* monoclinic Pd2TeSeS2 [No. 4], at 6 gigapascals: rVV10 electronic DOS in a window of about ±0.4 eV centered on the Fermi energy 0.551 states/eV per atom
* tetragonal Sn5Cd3O8 [No. 99]: LDA electronic DOS in a window of about ±0.4 eV centered on the Fermi energy 0.273 states/eV per atom
* orthorhombic ordered CaMg1.75Zn0.25 [No. 38], -1% isotropic strain within the (001) plane: PBEsol electronic DOS in a window of about ±0.4 eV centered on the Fermi energy 0.652 states/eV per atom, average of the two in-plane principal stresses (tension taken as positive) -0.725 GPa
* rhombohedral Bi [R-3m]: PBEsol electronic DOS in a window of about ±0.4 eV centered on the Fermi energy 0.184 states/eV per atom